* O diffusion along the coherent interface of Ir(111) with Ru(0001), 1:1 coincidence cell, rotation angle 0°, Ru strained by 0.5% and 0.5%: RPBE (remark: the same calculation in r2SCAN missed its lab check; an idealized interface) oxygen interstitial migration energy in the [-101] direction 1.25 eV, oxygen interstitial migration energy in the [1-21] direction 1.25 eV
* O transport along the Σ9 (114) symmetric [1-10]-tilt grain boundary in face-centered cubic Au: RPBE (remark: the same calculation in r2SCAN missed its lab check) oxygen interstitial migration energy in the [1-10] direction 0.24 eV, oxygen interstitial migration energy in the [22-1] direction 0.69 eV
* grain-boundary diffusion of O along the Σ11 (332)[1-10] symmetric tilt boundary of fcc Cu: RPBE (remark: the same calculation in r2SCAN missed its lab check) oxygen interstitial migration energy in the [1-10] direction 0.20 eV, oxygen interstitial migration energy in the [11-3] direction 1.06 eV
* O diffusion along the Σ7 (0001) twist grain boundary in hcp Ru: RPBE (remark: the same calculation in r2SCAN missed its lab check) oxygen interstitial migration energy in the [3-1-20] direction 1.19 eV, oxygen interstitial migration energy in the [-15-40] direction 1.19 eV
* O diffusion along the coincidence interface of Cu(001) with TiN(001), 13:9 coincidence cell, rotation angle 33.7°, TiN strained by 1.5% and 1.5%: GGA-PBEsol (remark: the same calculation in r2SCAN missed its lab check; an idealized interface) oxygen interstitial migration energy in the [110] direction 1.06 eV, oxygen interstitial migration energy in the [-110] direction 1.06 eV